Computed values

solute Sb at a Σ = 3 (110) twist boundary in BCC Mo (most stable site, one solute atom per 0.84 nm²) was studied in r2SCAN, where its distance from the Sb solute to the nearest Mo atom equals 2.74 Å, its QTAIM charge of the Sb solute equals -0.50 e and its V_Vor(Sb solute) equals 16.7 Å^3.